First-principles data

Formula  Symmetry  Case  Functional  Remark  Result
Ta3Zn2N  P4132  P substituting for N, 1 in 4  PBE0  -  calculated gap between filled and empty levels 0.000 eV
tetragonal In3NP2  I-4m2  Ga_In (next to 2 N and 2 P), substituted fraction x = 1/15  r2SCAN+rVV10  -  substitution energy -0.3 eV
(100) tetragonal IrLaGe2Si surface  I4mm  8.8 Å thick  DFT-HSE06  doubtful: it includes the strain energy of another functional's geometry  surface energy 1.2 J/m²
cubic In2Y6N  Fm-3m  -  DFT-r2SCAN  -  density of states within about 0.2 eV of the Fermi level 0.817 states/eV per atom